α-cristobalite SiO2(101) with 4.9 single silanols per nm², band of the bend of OH bonded to Hf (mixed with the torsion of OH bonded to Si; one mode per cell) at the reacting site after the step Hf-O-H* + HfCl4 → Hf-O-HfCl3* + HCl (earlier: HfCl4 binds at O-H and loses Cl as HCl, then H2O replaces the grafted group's Cl with OH, releasing HCl (three times)), 1.6 nm² cell by r²SCAN+rVV10 (remark: not checked against measurements; the product may have lower forms) -> per-cell infrared absorption intensity for light polarized normal to the surface 11 km/mol